RuZn2H6 (space group #148) / DFT-r2SCAN / net spin moment 0.00 μB/atom
SrCaI4 (space group #13), (110) surface plane / r2SCAN+rVV10 / surface energy per unit area 0.23 J/m2
MgSc2Ga2O7 (space group #6) / DFT-r2SCAN / mean atomic volume 11.1 Å³/atom
GeWO4 (space group #65) / DFT-HSE06 / mean atomic volume 10.2 Å³/atom
Na4Ag4GaAl7O16 (space group P1), (100) surface / DFT-r2SCAN / surface energy per unit area 1.27 J/m2
Zr2Mn2FeSi (space group #63) / DFT-r2SCAN / shear modulus G 96 GPa / Young's modulus E 226 GPa
Ti3O3N2 (space group #63) / DFT-r2SCAN / mean atomic volume 11.4 Å³/atom
Ba3Al4Sb2Si4O22 (space group #147) / DFT-r2SCAN / shear modulus G 39 GPa / Young's modulus E 102 GPa
Mo4Be3B5 (space group #194) / DFT (LDA) / ΔHf -0.41 eV/atom
Ni6GeO8 (space group #225) / r2SCAN+U / calculated minimum direct band gap 3.91 eV
Hf2Zr4Pb2SnC4 (space group #187) / DFT-PBEsol / shear modulus G 82 GPa / Young's modulus E 201 GPa
TlAg4Mg8Ga3Se16 (space group #115) / HSEsol / mean atomic volume 25.5 Å³/atom
HfSeS (space group #156) / DFT-r2SCAN / bulk modulus B 26 GPa
PdTi7Si16O46(O2) (space group P2) / r2SCANh / mean atomic volume 11.7 Å³/atom
Sr2La2Cu2CoO10 (space group #139) / DFT-r2SCAN / mean atomic volume 12.0 Å³/atom
LiPt2Al4 (space group #166) / DFT-r2SCAN / calculated energy gap 0.00 eV
HfI4 (space group #15) / r2SCAN+rVV10 / net spin moment 0.00 μB/atom
Na2La2Ti2SiO10 (space group I4/mmm) / DFT-r2SCAN / crystal density 5.01 g/cm³ / signed distance to the hull of all other phases (positive above) 58 meV atom⁻¹ / atomization energy per atom 6.30 eV/atom
ErHfN2 (space group #227) / DFT-r2SCAN / ΔHf -2.05 eV/atom
CdSb2 (space group #98) / r2SCAN+rVV10 / shear modulus G 16 GPa / Young's modulus E 42 GPa
YAlBr6 (space group #2) / r2SCAN+U, at the ground state's structure / predicted Ce³⁺ 5d level position below the host CBM 0.92 eV
CuFe2Mo3O12 (space group P-1) / r2SCAN+U (remark: the magnetic order is undecided) / max. atomic moment 3.99 μ_B / magnetisation μ0M 0.04 T / energy by which FM order is favored over the best competing order -3 meV per magnetic atom
Ba7V4O17 (space group #166) / DFT-r2SCAN / net spin moment 0.00 μB/atom
TiPt6Zn (space group #123) / DFT-r2SCAN / shear modulus G 98 GPa / Young's modulus E 259 GPa